Simulation summary

## ThHfN2 (R-3m), (10-14) surface
r2SCAN results
work function φ: 1.98 eV

## Zr$_4$BN (110) (Cmmm, No. 65)
r2SCAN results
work function φ: 4.28 eV

## Li$_3$Rh$_3$Pd$_2$In$_2$ (10-11) (R-3m, No. 166)
r2SCAN results
work function φ: 3.69 eV

## TiVB3 (Cmcm), (131) surface
PBEsol results
work function φ: 4.61 eV

## K$_2$TaSe$_2$ (0001) (P6$_3$/mmc, No. 194)
r2SCAN+rVV10 results
work function φ: 3.32 eV

## Cu$_6$GaGe (01-18) (R-3m, No. 166)
r2SCAN results
work function φ: 4.79 eV

## NbMoN$_3$ (021) (Cmcm, No. 63)
PBEsol results
work function φ: 3.57 eV

## Mg$_3$In$_4$ (02-21) (R-3, No. 148)
r2SCAN+rVV10 results
work function φ: 4.00 eV

## K2Ag3In (Pmma), (011) surface
r2SCAN results
work function φ: 2.43 eV

## Zr$_4$Sb$_2$O (110) (I4/mmm, No. 139)
r2SCAN results
work function φ: 2.97 eV

## MnFeSi$_2$ (10-1) (P2$_1$, No. 4)
r2SCAN results
work function φ: 4.98 eV

## Sc2BiO (P4/nmm), (001) surface
r2SCAN results
work function φ: 3.23 eV

## ScCo2RuB2 (Cmmm), (131) surface
r2SCAN results
work function φ: 4.29 eV

## Er$_4$Mg$_7$Ge$_6$ (31-4) (C2/m, No. 12)
r2SCAN results
work function φ: 3.81 eV

## HfZrC (110) (Imma, No. 74)
r2SCAN results
work function φ: 3.60 eV

## Lu$_4$Pd$_3$ (110) (I4/mmm, No. 139)
r2SCAN+rVV10 results
work function φ: 3.44 eV

## PtBe (210) (P2$_1$3, No. 198)
r2SCAN results
work function φ: 4.79 eV

## Ta$_2$MnAl$_3$ (20-21) (P6$_3$/mmc, No. 194)
r2SCAN results
work function φ: 4.29 eV

## Ti$_2$ZnN (010) (Cmcm, No. 63)
r2SCAN results
work function φ: 4.69 eV

## RbLa$_2$InGeTe$_2$ (10-13) (P6$_3$/mmc, No. 194)
r2SCAN+rVV10 results
work function φ: 3.17 eV

## NaCoGa$_6$ (103) (P4/mmm, No. 123), without spin polarization
r2SCAN results
work function φ: 3.74 eV

## Pd$_2$CuAl (213) (I4/mmm, No. 139)
r2SCAN results
work function φ: 4.56 eV

## LiTa$_3$Ru$_4$ (314) (I4/mmm, No. 139)
r2SCAN results
work function φ: 3.85 eV

## MnFe$_3$Ga (11-2) (P2$_1$/m, No. 11)
r2SCAN results
work function φ: 3.83 eV

## ScCuSn (F-43m), (110) surface
r2SCAN results
work function φ: 4.11 eV

## La$_5$NSe$_4$ (1-10) (P-1, No. 2)
r2SCAN results
work function φ: 2.43 eV

## La$_4$Cu$_2$Te$_3$ (112) (C2/m, No. 12)
PBEsol results
work function φ: 3.21 eV

## Ta$_5$C$_4$H (001) (I4/m, No. 87)
r2SCAN results
work function φ: 3.52 eV

## LuCoGa (201) (Pnma, No. 62)
r2SCAN results
work function φ: 3.83 eV

## FeMoN$_2$ (10-10) (P6$_3$/mmc, No. 194)
r2SCAN results
work function φ: 4.87 eV

## Nb$_3$Zn (001) (P4/nmm, No. 129)
r2SCAN results
work function φ: 4.44 eV

## FeNiSn (010) (Cmcm, No. 63)
r2SCAN results
work function φ: 4.74 eV